[DFT-HSE06] ordered WSe1.75S0.25, Sb atom occupying a W lattice site (Sb_W) (next to 6 Se) in a sheet, 25% Sb doping: calculated energy of the lowest unoccupied state relative to the highest occupied state = 0.000 eV
[PET-MAD-S 1.6 (machine-learned potential)] Ca1 F4 Mg1 (#123) (remark: doubtful: the cell and its end members may not have kept one structure): formation energy referenced to the Fm-3m phases of CaF2 and MgF2 = 44.88 meV atom⁻¹
[DFT-PBE] As2 Be1 Ge1 (#160), (11-20) slab, 7.7 Å thin film: surface energy σ = 0.70 J/m^2
[DFT-PBE] zinc-blende AlP, (1 1 0) slab, 11.7 Å thin film: surface energy σ = 0.90 J/m^2
[r2SCAN+D4+SOC] Hg2 Na1 (#191), (11-20) slab, 10.3 Å thin film: D(E) averaged from about 0.2 eV below to about 0.2 eV above EF = 0.404 states/eV per atom
[PW91] 3R-MoSe2, 2D form, 3-layer slab (remark: doubtful): IP = 4.90 eV
[DFT-PBE] AgTaS3 (Cmcm), P substituting for S (4-fold site), 5.56% P: lattice constant a = 3.382 angstrom, lattice parameter b = 14.35 angstrom, unit-cell edge length c = 7.756 angstrom, ⟨dNN⟩ (dopant site, 4-fold coordination) = 2.492 angstrom, relative variation of the volume per atom = -0.390 %
[DFT-PBEsol] La3Co4Sn13 (Pm-3n), Al substituting for Sn (12-fold site), 1 in 26: lattice constant a = 9.530 angstrom, ⟨dNN⟩ (dopant site, 12-fold coordination) = 3.197 angstrom, relative variation of the volume per atom = -0.555 %
[DFT-PBE] zinc-blende Si0.5Ge0.5 (#216), (1 1 0) slab, H-passivated thin film, t = 11.9 Å: IP = 4.51 eV
[DFT (LDA)] Cs6O2ICl (P-6m2), (11-20) surface, 12.2 Å film: EA = 1.43 eV
[PBE+U] CoAlO3 (R-3), (11-20) surface, 9.6 Å film (remark: doubtful: it includes the strain energy of another functional's geometry): surface energy σ = 2.25 J/m^2
[DFT-r2SCAN] NbNiSi (F-43m), Mn substituting for Nb, 1 in 8 (remark: doubtful: it includes the strain energy of another functional's geometry): substitution energy = -0.78 eV
[PET-MAD-S 1.6 (machine-learned potential)] As1 B1 Ga1 Sb1 (#160): volume = 20.3 Å³ per atom
[DFT (LDA)] Mo1 Se1 Te1 (#160), 2D form, layer count 1 (remark: doubtful): hole conductivity effective mass (directional harmonic mean) = 0.817 m_e
[DFT-PBE] Sc6In2CN (Fm-3m), Cd substituting for In, 1 in 8: D(E) averaged from about 0.4 eV below to about 0.4 eV above EF = 0.357 states/eV per atom
[B3LYP] S4 Sn1 Zr1 (#10), 2D form, 2-layer slab: calculated Eg^dir = 2.082 eV